Calculations on a Ge dangling bond (backed by two Si and one Ge) with added OH near the interface of SiO2 on relaxed Si0.5Ge0.5(001) (0.5 Å into the Si0.5Ge0.5 from interface 2) with TASK (remark: one site in one model; shallow levels aren't counted; a lower structure may be missing) yield a charge state stable throughout the band gap of Si0.5Ge0.5 of 0.00 e.